Task: estimate the DFT-r2SCAN result for thallium silver copper selenide (TlAg4CuSe3) [C2/m, #12].
Answer: volume 21.4 Å³/atom

Task: estimate the r2SCAN+U result for manganese oxide (Mn3O7) [P-1, #2] (remark: the magnetic order is undecided).
Answer: net moment 0.10 μB/atom

Task: estimate the DFT-HSE06 result for Sr2InTaO6 [Fm-3m].
Answer: energy of formation -2.73 eV/atom

Q: What does DFT-r2SCAN give for lithium calcium nickel fluoride (LiCaNiF6) [C2/c, #15]?
A: The energy of formation is -3.00 eV/atom.

Task: estimate the DFT-HSE06 result for lithium arsenide (Li3As) [P6_3/mmc, #194].
Answer: calculated band gap 1.18 eV

Q: What does DFT-r2SCAN give for Mn7WO12 [Im-3]?
A: The volume is 10.1 Å³/atom.

Q: What does DFT-PBE give for CaMgTe2 [Pna21]?
A: The density is 3.64 g/cm³, the energy above competing phases is 111 meV/atom and the cohesive energy is 3.22 eV/atom.

Q: What does r2SCANh give for Tl2HfTeO6 [Fm-3m, #225]?
A: The volume is 13.3 Å³/atom.

Q: What does DFT-PBE give for TlZnF3 [Pm-3m]?
A: The net moment is 0.00 μB/atom.

Q: What does DFT-PBE give for V5Ni4P4 [I4/m]?
A: The net moment is 0.00 μB/atom.

Task: estimate the r2SCAN+rVV10 result for KNbCl6 [C2/c].
Answer: density 2.77 g/cm³, energy above competing phases -22 meV/atom and cohesive energy 3.74 eV/atom

Task: estimate the DFT-r2SCAN result for NaBa2ScO4 [P4/mmm].
Answer: volume 18.7 Å³/atom